DFT results

Compound & System & Functional & Remark & Result \\
\hline
a 3-atom Al cluster on graphene & lowest form found, unreacted with the surface & r²SCAN+rVV10 & this method missed its lab check & average adatom–adatom binding energy per atom of the cluster, isolated-adatom reference (positive = attractive) 0.51 eV; energy cost of splitting off one atom as an isolated adatom 1.30 eV; E/atom above the bulk metal 2.22 eV; per-atom atomization energy of the supported cluster, to free atoms and the bare surface 1.52 eV \\
cluster of 4 Au atoms on Ag(111) & most stable cluster geometry obtained, surface reaction not included & RPBE & the same calculation in r2SCAN+rVV10 missed its lab check; a larger cell may hold a lower, longer shape & average adatom–adatom binding energy per atom of the cluster, isolated-adatom reference (positive = attractive) 0.06 eV; energy cost of splitting off one atom as an isolated adatom 0.01 eV; E/atom above the bulk metal 0.27 eV; per-atom atomization energy of the supported cluster, to free atoms and the bare surface 2.19 eV; reaction energy for dissociation into adsorbed fragments of 2 and 2 atoms 0.21 eV \\
Bi_4 on clean distorted-cubic TaN(100) & most stable cluster geometry obtained, surface reaction not included & PBEsol & the same calculation in r2SCAN+rVV10 missed its lab check; a soft, vacancy-free slab, unlike the real crystal & average adatom–adatom binding energy per atom of the cluster, isolated-adatom reference (positive = attractive) 0.37 eV; energy cost of splitting off one atom as an isolated adatom 0.46 eV; per-atom atomization energy of the supported cluster, to free atoms and the bare surface 3.33 eV; reaction energy for dissociation into adsorbed fragments of 2 and 2 atoms 0.63 eV \\
cluster of 3 Zn atoms on Ru(0001) & most stable cluster geometry obtained, surface reaction not included & RPBE & the same calculation in r2SCAN+rVV10 missed its lab check & average adatom–adatom binding energy per atom of the cluster, isolated-adatom reference (positive = attractive) 0.01 eV; energy cost of splitting off one atom as an isolated adatom 0.06 eV; E/atom above the bulk metal -0.49 eV; per-atom atomization energy of the supported cluster, to free atoms and the bare surface 1.23 eV \\
In_4 on clean GaN(10-10) & most stable cluster geometry obtained, surface reaction not included & rev-vdW-DF2 & the same calculation in r2SCAN+rVV10 missed its lab check & average adatom–adatom binding energy per atom of the cluster, isolated-adatom reference (positive = attractive) 0.31 eV; energy cost of splitting off one atom as an isolated adatom 0.57 eV; per-atom atomization energy of the supported cluster, to free atoms and the bare surface 2.46 eV; reaction energy for dissociation into adsorbed fragments of 2 and 2 atoms 0.94 eV \\
a 6-atom W cluster on bare TiN(111), ending in Ti & lowest form found, unreacted with the surface & RPBE & the same calculation in r2SCAN+rVV10 missed its lab check; a larger cell may hold a lower, longer shape; the program warned about an electronic state; the slab's magnetism may be an artefact & average adatom–adatom binding energy per atom of the cluster, isolated-adatom reference (positive = attractive) 1.30 eV; energy cost of splitting off one atom as an isolated adatom 1.76 eV \\
cluster of 3 Co atoms on Rh(111) & most stable cluster geometry obtained, surface reaction not included & r²SCAN+rVV10 & this method missed its lab check; the slab's magnetism may be an artefact & average adatom–adatom binding energy per atom of the cluster, isolated-adatom reference (positive = attractive) 0.34 eV; energy cost of splitting off one atom as an isolated adatom 0.75 eV; per-atom atomization energy of the supported cluster, to free atoms and the bare surface 4.16 eV \\
a 6-atom Co cluster on monolayer MoSe2 & lowest form found, unreacted with the surface & rev-vdW-DF2 & the same calculation in r2SCAN+rVV10 missed its lab check; a cluster changed between flat and heaped in this method; the flat form isn't level & average adatom–adatom binding energy per atom of the cluster, isolated-adatom reference (positive = attractive) 0.84 eV; E/atom above the bulk metal 2.00 eV; per-atom atomization energy of the supported cluster, to free atoms and the bare surface 3.17 eV \\
a 3-atom Au cluster on bare α-Al2O3(0001) & lowest form found, unreacted with the surface & r²SCAN+rVV10 & this method missed its lab check; the flat form isn't level & average adatom–adatom binding energy per atom of the cluster, isolated-adatom reference (positive = attractive) 1.14 eV; energy cost of splitting off one atom as an isolated adatom 1.27 eV; E/atom above the bulk metal 1.46 eV; per-atom atomization energy of the supported cluster, to free atoms and the bare surface 2.36 eV \\
Rh4 adsorbed on single-layer 1T-PtSe$_2$ & most stable cluster geometry obtained, surface reaction not included & rev-vdW-DF2 & the same calculation in r2SCAN+rVV10 missed its lab check; rests on an intact structure that is metastable against reacting with the surface & average adatom–adatom binding energy per atom of the cluster, isolated-adatom reference (positive = attractive) 0.63 eV; energy cost of splitting off one atom as an isolated adatom 1.22 eV; E/atom above the bulk metal 2.10 eV; per-atom atomization energy of the supported cluster, to free atoms and the bare surface 4.01 eV \\
a 3-atom Mn cluster on α-cristobalite SiO2(101) with 4.9 single silanols per nm² & lowest form found, unreacted with the surface & PBEsol & the same calculation in r2SCAN+rVV10 missed its lab check; rests on an intact structure that is metastable against reacting with the surface & average adatom–adatom binding energy per atom of the cluster, isolated-adatom reference (positive = attractive) 0.76 eV; energy cost of splitting off one atom as an isolated adatom 1.61 eV; per-atom atomization energy of the supported cluster, to free atoms and the bare surface 1.25 eV \\
cluster of 4 Pt atoms on Mo(110) & most stable cluster geometry obtained, surface reaction not included & PBEsol & the same calculation in r2SCAN+rVV10 missed its lab check & average adatom–adatom binding energy per atom of the cluster, isolated-adatom reference (positive = attractive) 0.18 eV; energy cost of splitting off one atom as an isolated adatom 0.32 eV; E/atom above the bulk metal -0.66 eV; reaction energy for dissociation into adsorbed fragments of 2 and 2 atoms 0.48 eV \\
Ru_3 on clean monoclinic ZrO$_2$(-111) & most stable cluster geometry obtained, surface reaction not included & rev-vdW-DF2 & the same calculation in r2SCAN+rVV10 missed its lab check; rests on an intact structure that is metastable against reacting with the surface; the flat form isn't level & average adatom–adatom binding energy per atom of the cluster, isolated-adatom reference (positive = attractive) 1.04 eV; energy cost of splitting off one atom as an isolated adatom 1.79 eV \\
a 2-atom Ru cluster on Si(100)-(2×1), with one F on each dimer atom & lowest form found, including any reaction with the surface & rev-vdW-DF2 & the same calculation in r2SCAN+rVV10 missed its lab check; an atom lies within the surface; it reacts with the surface, and a lower structure may well be missing & average adatom–adatom binding energy per atom of the cluster, isolated-adatom reference (positive = attractive) 0.36 eV; E/atom above the bulk metal 1.43 eV; per-atom atomization energy of the supported cluster, to free atoms and the bare surface 5.73 eV \\
a 4-atom W cluster on a free monolayer of MoS2, with one top S in 16 missing & lowest form found, unreacted with the surface & HSE06+D3(BJ)//r²SCAN+rVV10 & the same calculation in r2SCAN+rVV10 missed its lab check; each separated part has a vacancy of its own; rests on an intact structure that is metastable against reacting with the surface & average adatom–adatom binding energy per atom of the cluster, isolated-adatom reference (positive = attractive) 0.27 eV; reaction energy for dissociation into adsorbed fragments of 2 and 2 atoms 1.29 eV \\
Au2 adsorbed on single-layer 1T-HfS$_2$ & most stable cluster geometry obtained, surface reaction not included & r²SCAN+rVV10 & this method missed its lab check; rests on an intact structure that is metastable against reacting with the surface & average adatom–adatom binding energy per atom of the cluster, isolated-adatom reference (positive = attractive) 0.74 eV; energy cost of splitting off one atom as an isolated adatom 1.48 eV \\
Ir cluster of 6 atoms on β-Si$_3$N$_4$(10-10) carrying 4.5 NH$_2$/nm² and 4.5 NH/nm² & most stable cluster geometry obtained, surface reaction not included & rev-vdW-DF2 & the same calculation in r2SCAN+rVV10 missed its lab check; an atom lies within the surface; may include a change of the surface itself; rests on an intact structure that is metastable against reacting with the surface & average adatom–adatom binding energy per atom of the cluster, isolated-adatom reference (positive = attractive) 2.36 eV; energy cost of splitting off one atom as an isolated adatom 3.22 eV \\
a 4-atom Ir cluster on bare MgO(100) & lowest form found, unreacted with the surface & r²SCAN+rVV10 & this method missed its lab check & average adatom–adatom binding energy per atom of the cluster, isolated-adatom reference (positive = attractive) 2.26 eV; energy cost of splitting off one atom as an isolated adatom 3.13 eV; E/atom above the bulk metal 3.24 eV; per-atom atomization energy of the supported cluster, to free atoms and the bare surface 4.34 eV; reaction energy for dissociation into adsorbed fragments of 2 and 2 atoms 4.06 eV \\
a 6-atom Sb cluster on bare β-Mo2N(001) & lowest form found, unreacted with the surface & PBEsol & the same calculation in r2SCAN+rVV10 missed its lab check & average adatom–adatom binding energy per atom of the cluster, isolated-adatom reference (positive = attractive) -0.49 eV; per-atom atomization energy of the supported cluster, to free atoms and the bare surface 4.43 eV; reaction energy for dissociation into adsorbed fragments of 4 and 2 atoms 0.89 eV; reaction energy for dissociation into adsorbed fragments of 3 and 3 atoms 0.72 eV \\
Al 2-atom cluster on the bare (001) face of tetragonal W$_2$N (β-Mo$_2$N-type) & most stable cluster geometry obtained, surface reaction not included & RPBE & the same calculation in r2SCAN+rVV10 missed its lab check; the surface is metastable, as it has a lower form & average adatom–adatom binding energy per atom of the cluster, isolated-adatom reference (positive = attractive) -0.09 eV; energy cost of splitting off one atom as an isolated adatom -0.19 eV; E/atom above the bulk metal -0.38 eV; per-atom atomization energy of the supported cluster, to free atoms and the bare surface 3.54 eV \\
a 2-atom Mo cluster on Ti(0001) & lowest form found, unreacted with the surface & PBEsol & the same calculation in r2SCAN+rVV10 missed its lab check; includes a change of the slab's own moment; the program warned about an electronic state; the slab's magnetism may be an artefact & average adatom–adatom binding energy per atom of the cluster, isolated-adatom reference (positive = attractive) 0.29 eV; energy cost of splitting off one atom as an isolated adatom 0.58 eV; E/atom above the bulk metal 1.23 eV; per-atom atomization energy of the supported cluster, to free atoms and the bare surface 5.89 eV \\
adsorbed bismuth cluster of 6 atoms on single-layer WSe$_2$ & most stable cluster geometry obtained, surface reaction not included & rev-vdW-DF2 & the same calculation in r2SCAN+rVV10 missed its lab check & average adatom–adatom binding energy per atom of the cluster, isolated-adatom reference (positive = attractive) 2.03 eV; energy cost of splitting off one atom as an isolated adatom 2.46 eV; per-atom atomization energy of the supported cluster, to free atoms and the bare surface 2.37 eV; reaction energy for dissociation into adsorbed fragments of 4 and 2 atoms 1.24 eV; reaction energy for dissociation into adsorbed fragments of 3 and 3 atoms 2.38 eV \\
cluster of 4 Sn atoms on Co(0001) & most stable cluster geometry obtained, surface reaction not included & r²SCAN+rVV10 & this method missed its lab check & average adatom–adatom binding energy per atom of the cluster, isolated-adatom reference (positive = attractive) 0.10 eV; energy cost of splitting off one atom as an isolated adatom 0.16 eV; per-atom atomization energy of the supported cluster, to free atoms and the bare surface 4.33 eV; reaction energy for dissociation into adsorbed fragments of 2 and 2 atoms 0.27 eV \\
cluster of 2 Nb atoms on a 1L h-BN sheet & most stable cluster geometry obtained, surface reaction not included & PBEsol & the same calculation in r2SCAN+rVV10 missed its lab check & average adatom–adatom binding energy per atom of the cluster, isolated-adatom reference (positive = attractive) 2.27 eV; energy cost of splitting off one atom as an isolated adatom 4.54 eV; E/atom above the bulk metal 4.32 eV \\
a 4-atom In cluster on Al(111) & lowest form found, unreacted with the surface & PBEsol & the same calculation in r2SCAN+rVV10 missed its lab check; a larger cell may hold a lower, longer shape & average adatom–adatom binding energy per atom of the cluster, isolated-adatom reference (positive = attractive) 0.21 eV; energy cost of splitting off one atom as an isolated adatom 0.34 eV; per-atom atomization energy of the supported cluster, to free atoms and the bare surface 2.72 eV; reaction energy for dissociation into adsorbed fragments of 2 and 2 atoms 0.45 eV \\
cluster of 3 Sn atoms on Cu(111) & most stable cluster geometry obtained, surface reaction not included & r²SCAN+rVV10 & this method missed its lab check & average adatom–adatom binding energy per atom of the cluster, isolated-adatom reference (positive = attractive) 0.28 eV; energy cost of splitting off one atom as an isolated adatom 0.49 eV; per-atom atomization energy of the supported cluster, to free atoms and the bare surface 3.89 eV \\
Ir_3 on clean TiC(100) & most stable cluster geometry obtained, surface reaction not included & PBEsol & the same calculation in r2SCAN+rVV10 missed its lab check & average adatom–adatom binding energy per atom of the cluster, isolated-adatom reference (positive = attractive) 0.84 eV; energy cost of splitting off one atom as an isolated adatom 1.46 eV; E/atom above the bulk metal 1.59 eV; per-atom atomization energy of the supported cluster, to free atoms and the bare surface 6.78 eV \\
cluster of 6 Sn atoms on Ta(110) & most stable cluster geometry obtained, surface reaction not included & r²SCAN+rVV10 & this method missed its lab check & average adatom–adatom binding energy per atom of the cluster, isolated-adatom reference (positive = attractive) 0.33 eV; energy cost of splitting off one atom as an isolated adatom 0.46 eV; per-atom atomization energy of the supported cluster, to free atoms and the bare surface 4.66 eV; reaction energy for dissociation into adsorbed fragments of 4 and 2 atoms 0.32 eV; reaction energy for dissociation into adsorbed fragments of 3 and 3 atoms 0.54 eV \\
cluster of 6 Mo atoms on Pt(111) & most stable cluster geometry obtained, surface reaction not included & RPBE & the same calculation in r2SCAN+rVV10 missed its lab check; rests on an intact structure that is metastable against reacting with the surface & average adatom–adatom binding energy per atom of the cluster, isolated-adatom reference (positive = attractive) 0.42 eV; energy cost of splitting off one atom as an isolated adatom 0.59 eV; E/atom above the bulk metal 0.93 eV; per-atom atomization energy of the supported cluster, to free atoms and the bare surface 4.72 eV; reaction energy for dissociation into adsorbed fragments of 4 and 2 atoms 0.62 eV; reaction energy for dissociation into adsorbed fragments of 3 and 3 atoms 0.23 eV \\
Mo_3/WC(0001)-W (clean surface, W-terminated) & most stable cluster geometry obtained, surface reaction not included & RPBE & the same calculation in r2SCAN+rVV10 missed its lab check & average adatom–adatom binding energy per atom of the cluster, isolated-adatom reference (positive = attractive) 0.25 eV; energy cost of splitting off one atom as an isolated adatom 0.52 eV; E/atom above the bulk metal 1.02 eV; per-atom atomization energy of the supported cluster, to free atoms and the bare surface 4.63 eV \\